DFT results

the reaction CH3C(C)C(C)CH2* + O* → CH2C(C)C(C)CH2* + OH* on Ru(10-15) by harmonic transition-state theory on r2SCAN+rVV10//rev-vdW-DF2 (remark: the same calculation in rev-vdW-DF2 missed its lab check on barriers) → log10(k<sub>f</sub>/s⁻¹) at 200 °C, per site at unit coverages -1.1, log10(k<sub>f</sub>/s⁻¹) at 300 °C, per site at unit coverages 1.3, log10(k<sub>f</sub>/s⁻¹) at 400 °C, per site at unit coverages 3.0, log10 of the backward rate constant in site⁻¹ s⁻¹ at 300 °C and unit coverages 2.7
O-assisted acetylacetonate decomposition (acac* + O* → CH<sub>3</sub>C(O)CC(CH<sub>3</sub>)O* + OH*) on Mo(110), acac: acetylacetonate by harmonic transition-state theory on rev-vdW-DF2 (remark: this method missed its lab check on barriers) → log10(k<sub>f</sub>/s⁻¹) at 200 °C, per site at unit coverages -2.0, log10(k<sub>f</sub>/s⁻¹) at 300 °C, per site at unit coverages 0.7, log10(k<sub>f</sub>/s⁻¹) at 400 °C, per site at unit coverages 2.6, log10 of the backward rate constant in site⁻¹ s⁻¹ at 300 °C and unit coverages 5.1
CHCHCHCCCHO* → CCHCHCCCHO* + H* on Rh(211) by harmonic transition-state theory on optB88-vdW//rev-vdW-DF2 (remark: the same calculation in rev-vdW-DF2 missed its lab check on barriers) → log10 k<sub>fwd</sub> (s⁻¹) at 200 °C 9.0, log10 k<sub>fwd</sub> (s⁻¹) at 300 °C 9.7, log10 k<sub>fwd</sub> (s⁻¹) at 400 °C 10.3, log10 of the backward rate constant in site⁻¹ s⁻¹ at 300 °C and unit coverages 6.0